{"formula": "TiNiSi4", "sg": "R-3m", "xc": "LDA", "remark": "doubtful: it includes the strain energy of another functional's geometry", "formation energy [eV per atom]": -0.4}
{"formula": "In8Te2Se3S3", "sg": "P3m1", "xc": "PBE+D3(BJ)", "formation energy [eV per atom]": -0.5}
{"formula": "Al2NP", "sg": "P3m1", "xc": "PET-MAD-S 1.6 (machine-learned potential)", "formation energy [eV per atom]": -0.8}
{"formula": "AlB3N4", "sg": "Pmm2", "xc": "PET-OMat-S (machine-learned potential)", "remark": "doubtful: it includes the strain energy of another functional's geometry", "formation energy [eV per atom]": -0.9}
{"formula": "ScGaAlN3", "sg": "P3m1", "xc": "r²SCAN", "formation energy [eV per atom]": -1.3}
{"formula": "Zr2NbSnTe8", "sg": "P2/m", "xc": "WC", "formation energy [eV per atom]": -0.6}
{"formula": "Sr2SnPbO6", "sg": "P4mm", "xc": "LDA", "formation energy [eV per atom]": -2.3}
{"formula": "In3P2Sb", "sg": "C2221", "xc": "PET-MAD-S 1.6 (machine-learned potential)", "formation energy [eV per atom]": -0.3}
{"formula": "Bi4Sn", "sg": "I4/mmm", "xc": "PBE", "formation energy [eV per atom]": 0.1}
{"formula": "Ba2NbPbO6", "sg": "Amm2", "xc": "MACE-MPA-0 (machine-learned potential)", "formation energy [eV per atom]": -2.5}
{"formula": "SiGe2C", "sg": "P3m1", "xc": "rev-vdW-DF2", "formation energy [eV per atom]": 0.6}
{"formula": "LiCdO2", "sg": "R-3m", "xc": "PBEsol", "formation energy [eV per atom]": -1.1}